Calculated properties

crystal & symmetry & theory & shear modulus of elasticity [GPa] & Young modulus [GPa] \\
\hline
monoclinic Sr$_{2}$PdCu & P2$_{1}$/m, #11 & r2SCAN+rVV10 & 19 & 50 \\
hexagonal PrPt$_{5}$ & P6/mmm, #191 & r2SCAN+rVV10 & 84 & 223 \\
rhombohedral Ag$_{2}$SeCl$_{6}$ & R-3, #148 & r2SCAN+D4 & 9 & 23 \\
triclinic Sr$_{7}$RhRu$_{8}$F$_{48}$ & P1, #1 & r2SCAN & 18 & 44 \\
CrNi6Sn & P4/mmm & r2SCAN & 87 & 226 \\
LiB & R-3m & r2SCAN+rVV10 & 37 & 85 \\
orthorhombic CaBi$_{2}$ & Cmcm, #63 & r2SCAN+rVV10 & 21 & 55 \\
trigonal Sc$_{3}$SiTe$_{2}$ & P-3m1, #164 & r2SCAN & 43 & 106 \\
hexagonal LuZn$_{3}$N$_{3}$ & P6$_{3}$/mmc, #194 & r2SCAN & 92 & 232 \\
monoclinic BaSnO$_{2}$ & P2$_{1}$/c, #14 & r2SCAN & 25 & 66 \\
hexagonal Ca$_{4}$Mg$_{3}$H$_{14}$ & P-62m, #189 & r2SCAN & 35 & 85 \\
monoclinic Ti$_{8}$ON$_{3}$ & C2/m, #12 & r2SCAN & 83 & 218 \\